First-principles data

Ru at the Σ5 (001) twist grain boundary in fcc Ir, substituting for Ir, 1.35 solute atoms per nm² | PBEsol + spin-orbit coupling + Landauer transport (remark: the same calculation in r2SCAN missed its lab check on pure metals' clean boundaries; may not be converged) | excess specific resistance relative to the clean boundary 0.010 fΩ m² | RA 0.622 fΩ m² | mean probability of electron backscattering at the interface 54.5 % | ballistic Landauer conductance per unit area 0.8755 ×10¹⁵ S/m²
Al at the Σ3 (112) coherent twin (symmetric tilt about [1-10]) in bcc W, substituting for W, 1.36 solute atoms per nm² | r2SCAN + Landauer transport (remark: this method missed its lab check on pure metals' clean boundaries; the functionals differ widely on the added resistance; may not be converged) | excess specific resistance relative to the clean boundary 0.186 fΩ m² | RA 1.18 fΩ m² | mean probability of electron backscattering at the interface 49.8 % | ballistic Landauer conductance per unit area 0.4212 ×10¹⁵ S/m²